Computed values

At the DFT (PBEsol) level, the (010) facet of monoclinic ordered ZnS0.4Se0.2Te0.4 [Cm] (4.0 Å slab) shows a γ_surf of 0.30 J/m². According to SCAN+rVV10, a neutral Pt-on-Al antisite in PtAl4Si [P4/mmm] (24-atom cell, from the pure elements) (remark: doubtful: it includes the strain energy of another functional's geometry) has a ΔEf of -0.70 eV. At the OFR2 level, RuPt2Al4 [C2/m] shows an atomic volume of 15.0 Å^3/atom. At the HSE06 hybrid DFT level, the (100) facet of tetragonal MnNi2Zn [I4/mmm] (5.6 Å slab) shows a calculated band gap of 0.00 eV. At the r2SCAN meta-GGA level, the (110) facet of tetragonal Sc5SiS4 [I4/m] (5.8 Å slab) shows a γ_surf of 0.92 J/m². According to DFT (PBEsol), the (11-20) facet of rhombohedral La2NiTiO6 [R-3] (8.3 Å slab) (remark: not the ground state) has a γ_surf of 1.08 J/m². According to r2SCAN meta-GGA, the (010) facet of monoclinic Zr2NiSi2 [C2/m] (5.8 Å slab) has an electronic DOS in a window of about ±0.2 eV centered on the Fermi energy of 0.807 states/eV per atom. According to r2SCAN meta-GGA, the (010) facet of orthorhombic NiCu5Al6 [Cmmm] (18.5 Å slab) (remark: doubtful: the k-mesh, or the interpolation on it, may be too coarse) has a workfunction of 4.67 eV. At the r2SCAN meta-GGA level, the Ag_{Cd} defect in monoclinic Cu2CdGeS3Se [Cm] (1/4 substitution) shows a lattice parameter a of 7.871 angstrom, a cell parameter along the b axis of 7.863 angstrom, a c-axis length of 6.559 angstrom, a mean distance between the dopant and its 4 nearest neighbours of 2.545 angstrom and a relative change in volume per atom of -0.525 %. According to HSE12, rhombohedral Ba3Ca3AsP5 [R3] has a calculated band gap of 1.13 eV. At the DFT (PBEsol) level, the (110) facet of tetragonal Mg2Sc2Pd [I4/mmm] (9.2 Å slab) shows a workfunction of 3.48 eV. According to r2SCAN meta-GGA, orthorhombic Sc3SeS2 [Immm] has a lattice parameter a of 3.743 angstrom, a cell parameter along the b axis of 5.295 angstrom and a c-axis length of 11.24 angstrom. At the HISS level, the (010) facet of monoclinic La2Mn2CGe2 [C2/m] (4.1 Å slab) shows a calculated band gap of 0.00 eV. At the GAM level, the neutral Sn_{Pt} defect (site 2 of 4) in tetragonal Zr2Pt9Sn [P4/mmm] (cell size N_atoms = 24) shows an electronic DOS in a window of about ±0.4 eV centered on the Fermi energy of 0.526 states/eV per atom. At the MS-PBEl level, the neutral V_{As} defect (site 4 of 4) in orthorhombic Ga7P3As4 [Imm2] (28-atom host supercell, chemical potentials taken from the elemental phases) (remark: doubtful: it includes the strain energy of another functional's geometry) shows a ΔEf of 3.05 eV. At the DFT (PBEsol) level, the (11-20) facet of hexagonal Ru4Rh3Ni [P-6m2] (5.4 Å slab) shows an electronic DOS in a window of about ±0.2 eV centered on the Fermi energy of 1.565 states/eV per atom, a spin polarisation in the vicinity of the Fermi level of -12.56 % and a maximum site-projected spin moment of 0.621 Bohr magnetons. According to r2SCAN+rVV10, Ti4Ni3PtGe4 [P-43m] has a formation enthalpy of -0.79 eV per atom. According to r2SCAN meta-GGA, neutral antisite vanadium on the Ir sublattice (site 2 of 2) in hexagonal VMoIr6 [P-6m2] (24-atom host supercell, chemical potentials taken from the elemental phases) has a ΔEf of -0.06 eV. At the r2SCAN+rVV10 level, the neutral V_{Mg} defect in rhombohedral Li2MgMnF6 [R3] (40-atom host supercell, chemical potentials taken from the elemental phases) shows a ΔEf of 6.47 eV. According to r2SCAN+SOC, orthorhombic BaY3Ru [Pmma] has a calculated band gap of 0.00 eV. At the DFT (PBEsol) level, the (100) surface of Cu2InFeSe4 [I-42m] (14.1 Å film) shows a γ_surf of 0.64 J/m². At the DFT-LDA level, monoclinic VMoNbS6 [Cm] shows an electronic DOS in a window of about ±0.2 eV centered on the Fermi energy of 0.432 states/eV per atom. According to MACE-MPA-0 (machine-learned potential), the (110) surface of MoPt3 [Pmmm] (4.5 Å film) has a γ_surf of 1.78 J/m². According to DFT (PBEsol), Cu substituting for Pd (site 1 of 4) in Pd9Au2Zn [P4/mmm] (1 in 18) has a substitutional energy of -0.10 eV.